Computed values

At the PBE0-D3(BJ)//ωB97X-D3(BJ) level, gaseous RhH(acac)(SH) (acac: acetylacetonate) shows a singlet–triplet gap (ET − ES) of 35.2 kJ mol⁻¹.